{"compound": "Q³ α-cristobalite SiO₂(101) surface (4.9 SiOH nm⁻²)", "system": "band of the bend of OH bonded to Hf and Si (mixed with the wag of NH2 bonded to Hf and N; 2 modes per cell) at the reacting site after the step O-HfCl3* + N2H4 → O-HfCl2(NHNH2)* + HCl (earlier: HfCl4 binds at O-H and loses Cl as HCl), 1.6 nm² surface cell", "method": "r2SCAN+rVV10", "remark": "the product may have lower forms", "portion of the band attributable to the stated motion [%]": 30}